Simulation summary

h-BN (P6₃/mmc, no. 194) (-0.75% isotropic strain within the (0001) plane) was studied in rev-vdW-DF2, where its effective mass of electrons equals 0.52 m₀.